{"formula": "LiFeSn2O6", "sg": "C2/c", "case": "(001) facet, 11.0 Å thin film", "xc": "HSE06", "remark": "not the ground state", "mean nearest-neighbor separation [angstrom]": 1.947, "film thickness (nucleus to nucleus) [angstrom]": 10.38, "smallest interatomic separation [angstrom]": 1.866}
{"formula": "Mo2TaNbAs6", "sg": "Cm", "xc": "MACE-MPA-0 (machine-learned potential)", "formation energy [eV per atom]": -0.34}
{"formula": "InGa3Te2Se2", "sg": "Cm", "case": "isolated sheet, 2-layer", "xc": "HSE06+D3", "energy of cleavage [J/m^2]": 0.19}
{"formula": "ZrNb4CrC6", "sg": "P2/m", "xc": "HSE06", "remark": "not the ground state", "near-Fermi-level density of states (DOS, window half-width ≈ 0.4 eV) [states/eV per atom]": 0.239, "spin polarisation in the vicinity of the Fermi level [%]": 6.65, "largest on-site spin moment [μB]": 2.536}
{"formula": "AlGaSeSTe", "sg": "Cc", "xc": "HSE06", "strong-absorption edge at α = 10 × 10⁴ cm⁻¹ [eV]": 3.552, "optical reflectivity at a wavelength of 589 nm [%]": 18.54, "refractive index at 589 nm": 2.512, "extinction coefficient at 589 nm": 0.000, "refractive index at 193 nm": 2.518, "extinction coefficient at 193 nm": 2.065}
{"formula": "ScMoO2", "sg": "R-3m", "case": "(11-20) facet, 10.6 Å thin film", "xc": "r2SCAN", "remark": "doubtful: the cells may differ in a second way, such as a distortion that only some of them made, so their differences needn't come from the stated change", "near-Fermi-level density of states (DOS, window half-width ≈ 0.2 eV) [states/eV per atom]": 0.361}
{"formula": "LaZnAl", "sg": "C2/m", "case": "(001) facet, 10.9 Å thin film", "xc": "HSE06", "remark": "doubtful: it includes the strain energy of another functional's geometry", "specific surface energy [J/m^2]": 0.82}
{"formula": "MgCuP", "sg": "P63mc", "case": "(11-20) facet, 9.9 Å thin film", "xc": "LDA", "remark": "doubtful: it includes the strain energy of another functional's geometry", "specific surface energy [J/m^2]": 1.05}
{"formula": "Cd2HgSSe2", "sg": "I-4m2", "case": "(100) facet, 6.4 Å thin film", "xc": "TASK", "CBM depth below vacuum [eV]": 3.64}
{"formula": "IrBi2", "sg": "C2/m", "case": "(110) surface, 7.8 Å film", "xc": "HISS", "remark": "doubtful: it includes the strain energy of another functional's geometry", "specific surface energy [J/m^2]": 0.93}
{"formula": "Ni7Ag2", "sg": "P-31m", "case": "neutral Ni vacancy (VNi) (next to 6 Ag and 6 Ni), Ni-rich case, periodic cell with 27 atoms", "xc": "rVV10", "remark": "doubtful: it includes the strain energy of another functional's geometry", "E_form [eV]": 0.13}
{"formula": "AgCuGeSe3", "sg": "Cc", "case": "(010) surface, 18.1 Å film", "xc": "r²SCAN+D3(BJ)", "remark": "doubtful: it includes the strain energy of another functional's geometry", "specific surface energy [J/m^2]": 0.50}